We ran r2SCAN+rVV10 on atomic O on the (2×1)-reconstructed germanium (100) surface whose dimers each carry one SH and one H, with SH always on the same side of the row (θ = 0.78 nm⁻²) (remark: a bond of the surface opens) and found that its distortion energy of the surface on adsorption is 0.88 eV, its interaction energy of the deformed adsorbate and surface is -6.30 eV, its E_ads,nl (nonlocal dispersion part of the adsorption energy) is -0.09 eV, its ΔZPE of adsorption is 0.08 eV and its highest adsorbate harmonic frequency is 780 cm⁻¹.
We ran r2SCAN+rVV10 on MeSH adsorbed on α-cristobalite SiO2(101) with 4.9 single silanols per nm² (molecular adsorbate, areal density 0.61 nm⁻²) and found that its distortion energy of the surface on adsorption is 0.07 eV, its E_def(adsorbate) is 0.00 eV, its interaction energy of the deformed adsorbate and surface is -0.61 eV, its E_ads,nl (nonlocal dispersion part of the adsorption energy) is -0.17 eV, its ΔZPE of adsorption is 0.05 eV and its highest adsorbate harmonic frequency is 3158 cm⁻¹.
When BuNH2 adsorbed on TiN(111), with a full layer of O in the places of the next N, and H on one O in three (molecular adsorbate, areal density 1.08 nm⁻²) is calculated with r2SCAN+rVV10 (remark: an idealized termination; at best metastable, as a reacted form is lower in r2SCAN+rVV10), the distortion energy of the surface on adsorption is 0.43 eV, the E_def(adsorbate) is 0.04 eV, the interaction energy of the deformed adsorbate and surface is -1.61 eV and the E_ads,nl (nonlocal dispersion part of the adsorption energy) is -0.41 eV.
We ran r2SCAN+rVV10 on Sn(NMe2)4 adsorbed on bare Ru(0001) (coverage 0.99 per nm², intact) (remark: partly dissociated, with a bond stretched by over 18%; at best metastable, as a reacted form is lower in r2SCAN+rVV10) and found that its distortion energy of the surface on adsorption is 0.12 eV, its E_def(adsorbate) is 2.87 eV, its interaction energy of the deformed adsorbate and surface is -7.32 eV and its E_ads,nl (nonlocal dispersion part of the adsorption energy) is -1.45 eV.
When H2O adsorbed on Si(111), with one OH on each top Si atom (coverage 0.87 per nm², intact) is calculated with r2SCAN+rVV10 (remark: an idealized termination), the distortion energy of the surface on adsorption is 0.11 eV, the E_def(adsorbate) is 0.01 eV, the interaction energy of the deformed adsorbate and surface is -0.95 eV, the E_ads,nl (nonlocal dispersion part of the adsorption energy) is -0.10 eV, the ΔZPE of adsorption is 0.12 eV and the highest adsorbate harmonic frequency is 3595 cm⁻¹.
We ran r2SCAN+rVV10 on InBr3 on the hydroxylated (0001) face of alpha-phase Al2O3 bearing 15.3 bridging OH nm⁻² (molecular adsorbate, areal density 0.73 nm⁻²) and found that its distortion energy of the surface on adsorption is 1.07 eV, its E_def(adsorbate) is 1.23 eV, its interaction energy of the deformed adsorbate and surface is -4.75 eV, its E_ads,nl (nonlocal dispersion part of the adsorption energy) is -0.52 eV, its ΔZPE of adsorption is 0.02 eV and its highest adsorbate harmonic frequency is 218 cm⁻¹.
We ran r2SCAN+rVV10 on HfCp(NMe2)3 adsorbed on bare Cu(111) (molecular adsorbate, areal density 0.67 nm⁻²) and found that its distortion energy of the surface on adsorption is 0.62 eV, its E_def(adsorbate) is 1.16 eV, its interaction energy of the deformed adsorbate and surface is -3.29 eV and its E_ads,nl (nonlocal dispersion part of the adsorption energy) is -1.21 eV.
We ran r2SCAN+rVV10 on adsorbed SF4 on a fluorinated monoclinic HfO2 (-111) surface carrying 18.3 F atoms per nm² (molecular adsorbate, areal density 0.76 nm⁻²) (remark: partly dissociated, with a bond stretched by over 18%; the surface is metastable, as it has a lower form; at best metastable, as a reacted form is lower in r2SCAN+rVV10; a bond of the surface opens) and found that its distortion energy of the surface on adsorption is 0.84 eV, its E_def(adsorbate) is 1.03 eV, its interaction energy of the deformed adsorbate and surface is -2.88 eV, its E_ads,nl (nonlocal dispersion part of the adsorption energy) is -0.30 eV, its ΔZPE of adsorption is 0.04 eV and its highest adsorbate harmonic frequency is 899 cm⁻¹.
We ran r2SCAN+rVV10 on acetylacetone (enol) adsorbed on Mo(110), with half a layer of O in threefold hollows (2×1) (molecular adsorbate, areal density 0.89 nm⁻²) (remark: at best metastable, as a reacted form is lower in r2SCAN+rVV10) and found that its distortion energy of the surface on adsorption is 0.16 eV, its E_def(adsorbate) is 0.91 eV, its interaction energy of the deformed adsorbate and surface is -2.36 eV and its E_ads,nl (nonlocal dispersion part of the adsorption energy) is -0.52 eV.
When MoO2Cl2 on the fluorinated (111) surface of bixbyite Y2O3 carrying 3.1 bridging F atoms per nm² (molecular adsorbate, areal density 0.52 nm⁻²) is calculated with r2SCAN+rVV10 (remark: at best metastable, as a reacted form is lower in r2SCAN+rVV10), the distortion energy of the surface on adsorption is 1.07 eV, the E_def(adsorbate) is 1.58 eV, the interaction energy of the deformed adsorbate and surface is -5.26 eV, the E_ads,nl (nonlocal dispersion part of the adsorption energy) is -0.39 eV, the ΔZPE of adsorption is 0.04 eV and the highest adsorbate harmonic frequency is 941 cm⁻¹.
When EtOH adsorbed on 4H-SiC(0001), with one H on each top Si atom (molecular adsorbate, areal density 1.02 nm⁻²) is calculated with r2SCAN+rVV10, the distortion energy of the surface on adsorption is 0.00 eV, the E_def(adsorbate) is 0.00 eV, the interaction energy of the deformed adsorbate and surface is -0.22 eV and the E_ads,nl (nonlocal dispersion part of the adsorption energy) is -0.16 eV.
When the TMGa precursor adsorbed on a bare (111)-oriented Cu2O substrate (molecular adsorbate, areal density 0.81 nm⁻²) is calculated with r2SCAN+rVV10 (remark: partly dissociated, with a bond stretched by over 18%; at best metastable, as a reacted form is lower in r2SCAN+rVV10), the distortion energy of the surface on adsorption is 0.71 eV, the E_def(adsorbate) is 1.81 eV, the interaction energy of the deformed adsorbate and surface is -4.34 eV and the E_ads,nl (nonlocal dispersion part of the adsorption energy) is -0.45 eV.
When N2 bound to hydroxylated monoclinic ZrO2(-111), areal density of bridging OH 4.5/nm² (molecular adsorbate, areal density 0.75 nm⁻²) is calculated with r2SCAN+rVV10, the distortion energy of the surface on adsorption is 0.02 eV, the E_def(adsorbate) is 0.00 eV, the interaction energy of the deformed adsorbate and surface is -0.36 eV, the E_ads,nl (nonlocal dispersion part of the adsorption energy) is -0.13 eV, the ΔZPE of adsorption is 0.04 eV and the highest adsorbate harmonic frequency is 2430 cm⁻¹.
We ran r2SCAN+rVV10 on atomic O adsorbed on bare C54-TiSi2(001) (θ = 0.64 nm⁻²) (remark: the thin slab distorts; the surface is metastable, as it has a lower form) and found that its distortion energy of the surface on adsorption is 0.25 eV, its interaction energy of the deformed adsorbate and surface is -7.16 eV, its E_ads,nl (nonlocal dispersion part of the adsorption energy) is -0.07 eV, its ΔZPE of adsorption is 0.08 eV and its highest adsorbate harmonic frequency is 747 cm⁻¹.
We ran r2SCAN+rVV10 on NiCp2 adsorbed on hydroxylated anatase TiO2(001), with 4.7 terminal OH per nm² (molecular adsorbate, areal density 0.78 nm⁻²) (remark: the gap nearly closes, so it's sensitive to the cell and method; the real surface's reconstruction is left out) and found that its distortion energy of the surface on adsorption is 0.04 eV, its E_def(adsorbate) is 0.01 eV, its interaction energy of the deformed adsorbate and surface is -0.77 eV and its E_ads,nl (nonlocal dispersion part of the adsorption energy) is -0.41 eV.
We ran r2SCAN+rVV10 on CF2 on hydroxylated rutile SnO2(110) (4.7 terminal OH, 4.7 bridging OH per nm²) (molecular adsorbate, areal density 0.78 nm⁻²) (remark: at best metastable, as a reacted form is lower in r2SCAN+rVV10; a bond of the surface opens) and found that its distortion energy of the surface on adsorption is 3.04 eV, its E_def(adsorbate) is 0.25 eV, its interaction energy of the deformed adsorbate and surface is -4.98 eV, its E_ads,nl (nonlocal dispersion part of the adsorption energy) is -0.23 eV, its ΔZPE of adsorption is 0.12 eV and its highest adsorbate harmonic frequency is 1204 cm⁻¹.
When AlMe2Cl adsorbed on fluorinated hexagonal La2O3(0001), with 15.0 F per nm² (molecular adsorbate, areal density 0.83 nm⁻²) is calculated with r2SCAN+rVV10 (remark: one of several forms of this termination; the surface is metastable, as it has a lower form), the distortion energy of the surface on adsorption is 0.36 eV, the E_def(adsorbate) is 0.37 eV, the interaction energy of the deformed adsorbate and surface is -2.49 eV and the E_ads,nl (nonlocal dispersion part of the adsorption energy) is -0.37 eV.
We ran r2SCAN+rVV10 on SiCl4 on the wurtzite ZnO (10-10) surface, bare (molecular adsorbate, areal density 0.75 nm⁻²) (remark: at best metastable, as a reacted form is lower in r2SCAN+rVV10) and found that its distortion energy of the surface on adsorption is 0.03 eV, its E_def(adsorbate) is 0.02 eV, its interaction energy of the deformed adsorbate and surface is -0.77 eV, its E_ads,nl (nonlocal dispersion part of the adsorption energy) is -0.37 eV, its ΔZPE of adsorption is 0.02 eV and its highest adsorbate harmonic frequency is 639 cm⁻¹.
We ran r2SCAN+rVV10 on MoO2Cl2 adsorbed on bare In0.5Ga0.5As(110) (coverage 0.69 per nm², intact) (remark: the alloy is an ordered stand-in) and found that its distortion energy of the surface on adsorption is 0.46 eV, its E_def(adsorbate) is 1.38 eV, its interaction energy of the deformed adsorbate and surface is -3.38 eV, its E_ads,nl (nonlocal dispersion part of the adsorption energy) is -0.41 eV, its ΔZPE of adsorption is 0.01 eV and its highest adsorbate harmonic frequency is 1007 cm⁻¹.
We ran r2SCAN+rVV10 on NH2 adsorbed on Si0.5Ge0.5(100), with OH on each dimer's Si and H on its Ge, on alternate sides of the row (coverage 0.82 per nm², intact) (remark: one random arrangement of the alloy; at best metastable, as a reacted form is lower in r2SCAN+rVV10; a bond of the surface opens) and found that its distortion energy of the surface on adsorption is 2.45 eV, its E_def(adsorbate) is 0.04 eV, its interaction energy of the deformed adsorbate and surface is -4.63 eV, its E_ads,nl (nonlocal dispersion part of the adsorption energy) is -0.13 eV, its ΔZPE of adsorption is 0.17 eV and its highest adsorbate harmonic frequency is 3597 cm⁻¹.
When CF2 adsorbed on a free monolayer of MoS2 (coverage 0.72 per nm², intact) is calculated with r2SCAN+rVV10, the distortion energy of the surface on adsorption is 0.00 eV, the E_def(adsorbate) is 0.00 eV, the interaction energy of the deformed adsorbate and surface is -0.18 eV, the E_ads,nl (nonlocal dispersion part of the adsorption energy) is -0.12 eV, the ΔZPE of adsorption is 0.02 eV and the highest adsorbate harmonic frequency is 1191 cm⁻¹.
When SF6 adsorbed on Ir(111)-(2×2)-O with 0.25 ML O in fcc hollows (molecular adsorbate, areal density 0.98 nm⁻²) is calculated with r2SCAN+rVV10, the distortion energy of the surface on adsorption is 0.00 eV, the E_def(adsorbate) is 0.00 eV, the interaction energy of the deformed adsorbate and surface is -0.36 eV and the E_ads,nl (nonlocal dispersion part of the adsorption energy) is -0.29 eV.
When MoCl5 on W(110) with one threefold-hollow O per two surface W atoms in a (2×1) arrangement (molecular adsorbate, areal density 0.88 nm⁻²) is calculated with r2SCAN+rVV10 (remark: at best metastable, as a reacted form is lower in r2SCAN+rVV10), the distortion energy of the surface on adsorption is 0.16 eV, the E_def(adsorbate) is 0.72 eV, the interaction energy of the deformed adsorbate and surface is -3.32 eV, the E_ads,nl (nonlocal dispersion part of the adsorption energy) is -0.62 eV, the ΔZPE of adsorption is 0.01 eV and the highest adsorbate harmonic frequency is 431 cm⁻¹.
We ran r2SCAN+rVV10 on BF3(ads) on clean Ta(110) (molecular adsorbate, areal density 0.81 nm⁻²) and found that its distortion energy of the surface on adsorption is 0.23 eV, its E_def(adsorbate) is 2.02 eV, its interaction energy of the deformed adsorbate and surface is -3.34 eV, its E_ads,nl (nonlocal dispersion part of the adsorption energy) is -0.25 eV, its ΔZPE of adsorption is -0.02 eV and its highest adsorbate harmonic frequency is 988 cm⁻¹.
We ran r2SCAN+rVV10 on (benzene)(1,3-cyclohexadiene)ruthenium adsorbed on bare monoclinic WO3(001) (molecular adsorbate, areal density 0.92 nm⁻²) (remark: the gap nearly closes, so it's sensitive to the cell and method) and found that its distortion energy of the surface on adsorption is 0.11 eV, its E_def(adsorbate) is 0.39 eV, its interaction energy of the deformed adsorbate and surface is -1.76 eV and its E_ads,nl (nonlocal dispersion part of the adsorption energy) is -0.61 eV.
We ran r2SCAN+rVV10 on W(NtBu)2(NMe2)2 adsorbed on bare NiSi(010), in the setting Pnma, whose b is the shortest axis (molecular adsorbate, areal density 0.44 nm⁻²) (remark: partly dissociated, with a bond stretched by over 18%; the thin slab distorts; the surface is metastable, as it has a lower form) and found that its distortion energy of the surface on adsorption is 0.32 eV, its E_def(adsorbate) is 5.37 eV, its interaction energy of the deformed adsorbate and surface is -9.49 eV and its E_ads,nl (nonlocal dispersion part of the adsorption energy) is -1.42 eV.
When H2O on GaN(0001) with 0.75 F per top Ga atom (molecular adsorbate, areal density 0.95 nm⁻²) is calculated with r2SCAN+rVV10 (remark: the slab has an unscreened polarization field; a bond of the surface opens), the distortion energy of the surface on adsorption is 0.67 eV, the E_def(adsorbate) is 0.08 eV, the interaction energy of the deformed adsorbate and surface is -2.69 eV, the E_ads,nl (nonlocal dispersion part of the adsorption energy) is -0.12 eV, the ΔZPE of adsorption is 0.13 eV and the highest adsorbate harmonic frequency is 3375 cm⁻¹.